Simulation summary

## ZnZr$_6$Sb$_2$ (space group #157), neutral zirconium monovacancy (V$_{Zr}$) (11-fold site), cell size N$_{atoms}$ = 27
optPBE-vdW results
electronic DOS in a window of about ±0.4 eV centered on the Fermi energy: 0.937 states/eV per atom

## Mn$_9$Si$_2$Ge (space group #164)
r²SCAN results
electronic DOS in a window of about ±0.4 eV centered on the Fermi energy: 0.759 states/eV per atom
spin polarization around the Fermi energy: -24.43 %
shear modulus (VRH average): 85.10 GPa
E$_{VRH}$: 180.1 GPa
maximum spin magnetic moment on a single atom: 3.123 μ_B
E$_{mix}$ (ref. Mn$_3$Ge and Mn$_3$Si, both Pm$\bar{3}$m): 7.898 meV atom⁻¹

## Nb5WC3N3 (space group P3m1), B substituting for N (site 2 of 3), 1 in 12
HSE06 results
electronic DOS in a window of about ±0.4 eV centered on the Fermi energy: 0.346 states/eV per atom

## AlCoMo$_3$Nb$_3$ (space group #146)
HSE06 results
electronic DOS in a window of about ±0.4 eV centered on the Fermi energy: 0.591 states/eV per atom
spin polarization around the Fermi energy: 11.88 %
maximum spin magnetic moment on a single atom: 2.257 μ_B

## CaMg2Au2 (space group P4/mmm), neutral Ca vacancy, 30-atom cell
r2SCAN+SOC results
electronic DOS in a window of about ±0.4 eV centered on the Fermi energy: 0.405 states/eV per atom

## Cu$_2$CrV$_6$Ti$_6$ (space group #69)
r2SCAN+rVV10 results
electronic DOS in a window of about ±0.4 eV centered on the Fermi energy: 1.262 states/eV per atom

## Ti2TaMo3 (space group P3m1), neutral Mo vacancy (next to 3 Mo, 3 Ta and 2 Ti), 36-atom cell
r2SCAN+SOC results
electronic DOS in a window of about ±0.4 eV centered on the Fermi energy: 1.017 states/eV per atom

## InPtBa$_2$O$_6$ (space group #225), neutral boron at an interstitial site (B$_{i}$), cell size N$_{atoms}$ = 30
PBEsol results
electronic DOS in a window of about ±0.4 eV centered on the Fermi energy: 0.097 states/eV per atom

## Al$_5$W (space group #15), substitutional hafnium impurity at the tungsten site (Hf$_{W}$), substituted fraction x = 1/6
r²SCAN results
electronic DOS in a window of about ±0.4 eV centered on the Fermi energy: 0.223 states/eV per atom

## Pd$_9$MnCa$_2$ (space group #123), neutral palladium monovacancy (V$_{Pd}$) (site 4 of 4), cell size N$_{atoms}$ = 24
r²SCAN results
electronic DOS in a window of about ±0.4 eV centered on the Fermi energy: 0.667 states/eV per atom
spin polarization around the Fermi energy: -6.22 %
net spin magnetization integrated over the cell: 9.878 μ_B
maximum spin magnetic moment on a single atom: 4.318 μ_B

## Ti$_3$SiGe$_2$ (space group #194)
PBEsol results
electronic DOS in a window of about ±0.4 eV centered on the Fermi energy: 0.410 states/eV per atom

## Pt$_3$MnLa$_2$As$_4$ (space group #115), neutral platinum antisite on the arsenic site (Pt$_{As}$) (site 3 of 3), cell size N$_{atoms}$ = 30
HSE06 results
remark: not the ground state
electronic DOS in a window of about ±0.4 eV centered on the Fermi energy: 0.289 states/eV per atom
spin polarization around the Fermi energy: -5.43 %
net spin magnetization integrated over the cell: 13.77 μ_B
maximum spin magnetic moment on a single atom: 4.350 μ_B

## Ca6Pd5Ag (space group Cmmm)
HSE06 results
electronic DOS in a window of about ±0.4 eV centered on the Fermi energy: 0.282 states/eV per atom

## ScZn2 (space group P63/mmc)
HSE06 results
electronic DOS in a window of about ±0.4 eV centered on the Fermi energy: 0.581 states/eV per atom

## Mo$_5$Hf$_5$Ge$_6$ (space group #150), neutral hafnium monovacancy (V$_{Hf}$) (15-fold site), cell size N$_{atoms}$ = 32
optB88-vdW results
electronic DOS in a window of about ±0.4 eV centered on the Fermi energy: 0.633 states/eV per atom

## AgCuLi$_2$O$_4$ (space group #25)
r²SCAN results
electronic DOS in a window of about ±0.4 eV centered on the Fermi energy: 0.383 states/eV per atom

## Ni$_5$PtCoFe (space group #123), substitutional lead impurity at the platinum site (Pb$_{Pt}$), substituted fraction x = 1/4
PBEsol results
electronic DOS in a window of about ±0.4 eV centered on the Fermi energy: 1.086 states/eV per atom
spin polarization around the Fermi energy: -52.84 %
net spin magnetization integrated over the cell: 30.13 μ_B
maximum spin magnetic moment on a single atom: 2.839 μ_B

## CuCo$_2$Ta (space group #225), substitutional scandium impurity at the tantalum site (Sc$_{Ta}$), substituted fraction x = 1/8
LDA results
remark: doubtful: the average over energy may be far from the value at the Fermi level itself, and can even change the other way
electronic DOS in a window of about ±0.4 eV centered on the Fermi energy: 0.747 states/eV per atom

## ZnAgSr$_2$ (space group #123), neutral silver monovacancy (V$_{Ag}$), cell size N$_{atoms}$ = 32
r2SCAN+SOC results
electronic DOS in a window of about ±0.4 eV centered on the Fermi energy: 0.725 states/eV per atom

## Zn$_7$AgBa$_2$ (space group #115), substitutional aluminum impurity at the zinc site (Al$_{Zn}$) (site 3 of 5), substituted fraction x = 1/28
vdW-DF2 results
electronic DOS in a window of about ±0.4 eV centered on the Fermi energy: 0.615 states/eV per atom

## Sr2ZnGa4Ge3 (space group P-4m2), neutral Zn interstitial, 40-atom cell
PBEsol results
electronic DOS in a window of about ±0.4 eV centered on the Fermi energy: 0.325 states/eV per atom

## PdTi$_2$Si$_2$ (space group #12)
r²SCAN results
electronic DOS in a window of about ±0.4 eV centered on the Fermi energy: 0.575 states/eV per atom

## Ba2CuZnO4 (space group P4/mmm), Sb substituting for Cu, 1 in 4
r²SCAN results
electronic DOS in a window of about ±0.4 eV centered on the Fermi energy: 0.267 states/eV per atom

## AuCoIr$_{10}$ (space group #12)
WC results
electronic DOS in a window of about ±0.4 eV centered on the Fermi energy: 1.222 states/eV per atom

## Bi$_4$Ba$_3$Li$_4$ (space group #12), neutral bismuth monovacancy (V$_{Bi}$) (6-fold site), cell size N$_{atoms}$ = 33
EV93 results
electronic DOS in a window of about ±0.4 eV centered on the Fermi energy: 0.160 states/eV per atom

## AuLa$_2$Sb$_4$ (space group #115), substitutional tin impurity at the antimony site (Sn$_{Sb}$) (site 2 of 3), 25% Sn substitution
vdW-DF-C09 results
electronic DOS in a window of about ±0.4 eV centered on the Fermi energy: 0.541 states/eV per atom

## Ca2InBi5 (space group I4/mmm), neutral In interstitial, 32-atom cell
r²SCAN results
electronic DOS in a window of about ±0.4 eV centered on the Fermi energy: 0.458 states/eV per atom

## A15 AlMo$_3$ (space group #223), substitutional iron impurity at the molybdenum site (Fe$_{Mo}$), 4.17% Fe substitution
PBEsol results
electronic DOS in a window of about ±0.4 eV centered on the Fermi energy: 0.506 states/eV per atom

## Ga$_2$InN$_2$As (space group #156), neutral indium antisite on the arsenic site (In$_{As}$), cell size N$_{atoms}$ = 24
PBEsol results
electronic DOS in a window of about ±0.4 eV centered on the Fermi energy: 0.093 states/eV per atom

## CuSr$_2$ (space group #62)
HISS results
electronic DOS in a window of about ±0.4 eV centered on the Fermi energy: 0.685 states/eV per atom

## CsCl-type InRh (space group #221), substitutional cadmium impurity at the indium site (Cd$_{In}$), substituted fraction x = 1/16
HSE06 results
electronic DOS in a window of about ±0.4 eV centered on the Fermi energy: 0.339 states/eV per atom

## ordered Hf$_{0.25}$Zr$_{0.75}$Bi (space group #59), neutral zirconium antisite on the hafnium site (Zr$_{Hf}$), cell size N$_{atoms}$ = 32
r2SCAN+SOC results
electronic DOS in a window of about ±0.4 eV centered on the Fermi energy: 0.569 states/eV per atom